Calculations on an O atom (bonded to 4 Zn; 3.42 Å from the defect) at an O vacancy (charge 0; the missing O was bonded to 1 In, 1 Ga and 2 Zn; nearest metals Ga at 1.5 Å, Zn at 1.8 Å, In at 2.3 Å, Zn at 2.6 Å and Ga at 3.4 Å) in amorphous InGaZnO4 quenched at 270 K/ps with HSE06 on r2SCAN geometries (remark: such values missed their lab check; a learned potential made the glass; the structure isn't a minimum in HSE06; includes a lasting rearrangement of the glass) yield a quadrupole coupling C_Q of ¹⁷O of -2.03 MHz.